Computed values

PBEsol run on hexagonal Ag1 As1 La1 (P6₃/mmc, No. 194) finished: mean atomic volume = 22.9 Å³/atom
PET-OMat-S (machine-learned potential) run on rhombohedral Ga3 Ru1 Zn2 (R-3m, No. 166) (remark: without LO-TO splitting) finished: ω_max(Γ) = 345 cm⁻¹
PET-OMat-S (machine-learned potential) run on triclinic Ag2 Cd2 In2 Se5 Te1 (P1, No. 1) finished: VRH shear modulus G = 13.45 GPa, isotropic Young's modulus in the Voigt–Reuss–Hill (VRH) scheme = 36.42 GPa, ν (Hill average) = 0.354, speed of sound (longitudinal, polycrystalline) = 3.309 km s⁻¹, polycrystalline shear wave velocity = 1.572 km s⁻¹, Debye temperature (elastic) = 168.8 K
N12 run on monoclinic Au1 Na1 Pb1 Te2 (P2/c, No. 13) (remark: doubtful: it includes the strain energy of another functional's geometry) finished: ΔE_f = -0.38 eV per atom
PET-OMAD-S (machine-learned potential) run on Ta2Co (I4/mcm), +1% biaxial strain in the (110) plane finished: lowest zone-center optical phonon frequency (negative if imaginary) = 95.12 cm⁻¹
r2SCAN run on tetragonal Ga1 Sc3 Zn2 (P4/mmm, No. 123) finished: ΔE_f = -0.51 eV per atom
r2SCAN run on Ga5AlP4As2 (P3m1), -1% uniaxial strain along [11-20] finished: E(ε) − E(0) = 0.867 meV per atom, uniaxial stress σ (positive in tension) = -1.308 GPa
PBEsol run on tetragonal Ag1 In1 La6 Zn4 (I4/mmm, No. 139), +2.4% uniaxial strain along [001] (remark: without LO-TO splitting) finished: ω_max(Γ) = 136 cm⁻¹
r²SCAN+D3(BJ)-ATM run on triclinic Ag1 Cl12 Ta2 (P-1, No. 2) (remark: doubtful: the average over energy may be far from the value at the Fermi level itself, and can even change the other way) finished: D(E) averaged from about 0.4 eV below to about 0.4 eV above E_F = 0.203 states/eV per atom
vdW-DF-cx run on tetragonal Cd3 Zr2 (P4/nmm, No. 129) (remark: doubtful) finished: D(E) averaged from about 0.2 eV below to about 0.2 eV above E_F = 0.699 states/eV per atom
PBEsol run on chalcopyrite CuBSe₂ (I-42d, No. 122), -4.5% uniaxial strain along [001] finished: E(ε) − E(0) = 8.680 meV per atom, uniaxial stress σ (positive in tension) = -3.468 GPa
PBEsol run on Ga2O3 (Pnma) finished: mean electronic dielectric constant ε_∞ = 3.838, directionally averaged long-wavelength refractive index = 1.959; vs lab value: Ga2O3 (C2/m): refractive index = 1.93; Ga2O3 (β, C2/m): electronic permittivity = 3.6